First-principles data

r²SCAN with HSE06 band edges gives Pb on Ga's site in β-Ga2O3 in C2/m (site 4i at 0.34 0 0.19) a no. of unpaired electrons for defect charge +1 of 0.00, a no. of unpaired electrons for defect charge 0 of 1 and a no. of unpaired electrons for defect charge -1 of 0.00. r²SCAN with HSE06 band edges gives a V_O center in PtP2O6 in Pmna (site 8i at 0.11 0.26 0.83, in the growth that favours it most) (remark: further charges may be stable) a formation energy at the VBM for charge state 0 of 0.93 eV, a formation energy at the VBM for charge state -1 of 4.07 eV and a formation energy at the VBM for charge state -2 of 7.93 eV.